DFT results

Q: What does DFT-HSE06 give for orthorhombic CuRhRuNb [Pmmm] (fixed NbRuNiCu cell) (remark: without LO-TO splitting)?
A: The highest zone-center phonon is 273 cm-1.